According to DFT-LDA, the yttrium copper silicide YCu₄Si₂ in I4/mmm has a N(E) within ~0.2 eV of EF of 0.299 states/eV per atom.
At the revTPSS level, ordered Sr₀.₅Ca₀.₅O in R3̄m shows an electron effective mass m* of 0.53 m_0.
According to WC, the barium silver telluride BaAg₂Te₂ in P3̄m1 has an electron effective mass m* of 0.10 m_0.
At the PET-OMat-S (machine-learned potential) level, As₃Se₂ in R3̄m shows a lowest ω_opt(Γ) (< 0 if imaginary) of 43.56 1/cm.
At the CAM-B3LYP level, Ca₂Au₂AsP in P3m1 (+5.4% shear, axes [0001] and [112̄0]) shows a strain energy per atom of 5.123 meV/atom and a shear stress τ of 1.359 GPa.
At the r2SCAN meta-GGA level, InAl4P3As2 in R3m (at 1.5 GPa) shows a total (electronic + ionic) dielectric constant of 10.2.
According to optB86b-vdW, RuNiAgAl2 in I4mm has a formation energy per atom of -0.42 eV/atom.
According to r2SCAN meta-GGA, the yttrium aluminum tungsten oxide YAlWO₆ in P312 has a formation energy per atom of -3.08 eV/atom.
At the HSE06 hybrid DFT level, BaZnTe₂O₇ in Ama2 (-3% (001) biaxial strain) shows a calculated bandgap energy of 3.85 eV.
At the SCAN level, ordered BeS₀.₅Se₀.₅ in P4̄m2 (+2% (100) biaxial strain) shows a calculated bandgap energy of 2.86 eV.
At the SevenNet-0 (machine-learned potential) level, CoPt₈ intermetallic in I4/mmm (+1.5% (001) biaxial strain, out-of-plane dimension fixed) (remark: without LO-TO splitting) shows a highest Γ-point phonon frequency of 127 1/cm.
At the OFR2 level, Ba₂ZnCuAl₆ intermetallic in R3̄m shows a N(E) within ~0.2 eV of EF of 0.512 states/eV per atom.
At the r2SCAN meta-GGA level, ordered SrBr₀.₅Cl₁.₅ in P4̄m2 shows a B0 of 36 GPa.
At the r2SCAN+D3(BJ)-ATM level, CaSr3S4 in P4/mmm (+3% biaxial strain in the (100) plane, other dimensions held) shows a lowest ω_opt(Γ) (< 0 if imaginary) of 63.61 1/cm, a relative permittivity εr (electronic contribution, averaged over directions) of 4.273 and an orientationally averaged refractive index in the long-wavelength limit of 2.067.
At the HISS level, NbPt intermetallic in P4/mmm shows a B0 of 267 GPa.
According to SevenNet-l3i5 (machine-learned potential), SnPbZn₂SeTe₃ in Pm has a lowest ω_opt(Γ) (< 0 if imaginary) of 29.39 1/cm.